Simulation summary

1. the gas-phase protolysis SiCl3OH + H2O → SiCl2(OH)2 + HCl: PBE0-D3(BJ)//ωB97X-D3(BJ) ΔH of reaction at 298 K -16.8 kJ mol⁻¹
2. the gas-phase ligand exchange ScCp2Cl + Al(CH3)3 → Sc(CH3)CpCl + Al(CH3)2Cp: r²SCAN-D4//ωB97X-D3(BJ) (remark: not checked against measurements) ΔH of reaction at 298 K 143.1 kJ mol⁻¹
3. the gas-phase abstraction RuH2(PF3)4 + H → RuH(PF3)4 + H2: PBE0-D3(BJ)//ωB97X-D3(BJ) (remark: the same calculation in ωB97M-V missed its lab check on transition metals' reaction enthalpies) ΔH of reaction at 298 K -108.7 kJ mol⁻¹
4. gas-phase formation of WO(NH2)4 and HCl from WO(NH2)3Cl and NH3 by protonolysis: r²SCAN-D4//ωB97X-D3(BJ) (remark: the same calculation in ωB97M-V missed its lab check on transition metals' reaction enthalpies) ΔH of reaction at 298 K 97.6 kJ mol⁻¹
5. SiH2F2 + AlH3 → SiH3F + AlH2F (gas-phase ligand exchange): r²SCAN-D4//ωB97X-D3(BJ) (remark: not checked against measurements) ΔH of reaction at 298 K -37.9 kJ mol⁻¹
6. homogeneous gas reaction of Pt(CH3)2(CO) with N2O yielding PtO(CH3)2(CO) and N2 by transfer of an oxygen atom: PW6B95-D3(BJ)//ωB97X-D3(BJ) (remark: the same calculation in ωB97M-V missed its lab check on transition metals' reaction enthalpies) ΔH of reaction at 298 K -39.4 kJ mol⁻¹
7. the gas-phase protolysis Al(OH)2F + H2O → Al(OH)3 + HF: PW6B95-D3(BJ)//ωB97X-D3(BJ) ΔH of reaction at 298 K 45.6 kJ mol⁻¹
8. gas-phase abstraction Ni(Me-amd)2 + CH3 → Ni(CH3NC(CH2)NCH3)(Me-amd) + CH4, Me-amd: N,N'-dimethylacetamidinate: PW6B95-D3(BJ)//ωB97X-D3(BJ) (remark: the same calculation in ωB97M-V missed its lab check on transition metals' reaction enthalpies) ΔH of reaction at 298 K -41.6 kJ mol⁻¹
9. TiBr4 + GeH4 → TiHBr3 + GeH3Br (gas-phase ligand exchange): PW6B95-D3(BJ)//ωB97X-D3(BJ) (remark: not checked against measurements) ΔH of reaction at 298 K 103.6 kJ mol⁻¹
10. the gas-phase ligand exchange GeCl(CH3)3 + Al(CH3)3 → Ge(CH3)4 + Al(CH3)2Cl: CCSD(T)//ωB97X-D3(BJ) (remark: not checked against measurements) ΔH of reaction at 298 K -70.9 kJ mol⁻¹
11. the gas-phase protolysis W(NH2)3F3 + NH3 → W(NH2)4F2 + HF: r²SCAN-D4//ωB97X-D3(BJ) (remark: the same calculation in ωB97M-V missed its lab check on transition metals' reaction enthalpies) ΔH of reaction at 298 K 94.6 kJ mol⁻¹
12. the gas-phase abstraction Cu(acac)2 + O → Cu(CH3C(O)CHC(CH2)O)(acac) + OH, acac: acetylacetonate: PW6B95-D3(BJ)//ωB97X-D3(BJ) (remark: the same calculation in ωB97M-V missed its lab check on transition metals' reaction enthalpies) ΔH of reaction at 298 K -37.9 kJ mol⁻¹
13. the gas-phase silylation Ti(CH3)2Cp2 + SiH4 → Ti(SiH3)(CH3)Cp2 + CH4: PBE0-D3(BJ)//ωB97X-D3(BJ) (remark: not checked against measurements) ΔH of reaction at 298 K -73.6 kJ mol⁻¹
14. gas-phase formation of BBr2OC(CH3)(O) and HBr from BBr3 and CH3C(O)OH by protonolysis: PW6B95-D3(BJ)//ωB97X-D3(BJ) ΔH of reaction at 298 K -26.4 kJ mol⁻¹
15. Zr(CH3)2Cl2 + Al(CH3)3 → Zr(CH3)3Cl + Al(CH3)2Cl (gas-phase ligand exchange): PBE0-D3(BJ)//ωB97X-D3(BJ) (remark: not checked against measurements) ΔH of reaction at 298 K 36.0 kJ mol⁻¹
16. gas-phase protolysis Ir(CH2CHCHCH2)Cp + HCl → Ir(CH2CHCHCH2)Cl + CpH: CCSD(T)//ωB97X-D3(BJ) (remark: the same calculation in ωB97M-V missed its lab check on transition metals' reaction enthalpies) ΔH of reaction at 298 K 118.4 kJ mol⁻¹
17. gas-phase formation of Ti(CH3S)Cl3 and HCl from TiCl4 and CH3SH by protonolysis: ωB97M-V//ωB97X-D3(BJ) (remark: this method missed its lab check on transition metals' reaction enthalpies) ΔH of reaction at 298 K 44.3 kJ mol⁻¹, ΔG_rxn (100 °C, 1 bar) 43.9 kJ mol⁻¹, ΔG_rxn (200 °C, 1 bar) 44.3 kJ mol⁻¹, ΔG_rxn (300 °C, 1 bar) 44.7 kJ mol⁻¹, ΔG_rxn (400 °C, 1 bar) 45.1 kJ mol⁻¹
18. gas-phase oxidative addition Ir(EtCp)(CO) + H2O → IrH(EtCp)(OH)(CO): PW6B95-D3(BJ)//ωB97X-D3(BJ) (remark: the same calculation in ωB97M-V missed its lab check on transition metals' reaction enthalpies; strong spin-orbit coupling is left out) ΔH of reaction at 298 K -131.2 kJ mol⁻¹
19. the gas-phase protolysis Pt(CH3)I(CO)2 + HI → PtI2(CO)2 + CH4: ωB97M-V//ωB97X-D3(BJ) (remark: this method missed its lab check on transition metals' reaction enthalpies) ΔH of reaction at 298 K -122.3 kJ mol⁻¹, ΔG_rxn (100 °C, 1 bar) -114.0 kJ mol⁻¹, ΔG_rxn (200 °C, 1 bar) -111.2 kJ mol⁻¹, ΔG_rxn (300 °C, 1 bar) -108.1 kJ mol⁻¹, ΔG_rxn (400 °C, 1 bar) -104.8 kJ mol⁻¹
20. gas-phase formation of SiI2(OCH3)2 and H2 from SiHI2OCH3 and CH3OH by protonolysis: CCSD(T)//ωB97X-D3(BJ) ΔH of reaction at 298 K -107.5 kJ mol⁻¹
21. gas-phase insertion Ru(CH3)Cp(CO)2 + SiF2 → Ru(SiF2CH3)Cp(CO)2: PBE0-D3(BJ)//ωB97X-D3(BJ) (remark: the same calculation in ωB97M-V missed its lab check on transition metals' reaction enthalpies) ΔH of reaction at 298 K -306.5 kJ mol⁻¹
22. SiHBr3 + BH3 → SiH2Br2 + BH2Br (gas-phase ligand exchange): PW6B95-D3(BJ)//ωB97X-D3(BJ) (remark: not checked against measurements) ΔH of reaction at 298 K -5.0 kJ mol⁻¹
23. the gas-phase protolysis TaBr4F + HF → TaBr3F2 + HBr: r²SCAN-D4//ωB97X-D3(BJ) (remark: the same calculation in ωB97M-V missed its lab check on transition metals' reaction enthalpies) ΔH of reaction at 298 K -47.3 kJ mol⁻¹
24. the gas-phase protolysis Si(CH3)3(N(CH3)2) + CH3C(O)OH → Si(CH3)2(N(CH3)2)(OC(CH3)(O)) + CH4: r²SCAN-D4//ωB97X-D3(BJ) ΔH of reaction at 298 K -120.5 kJ mol⁻¹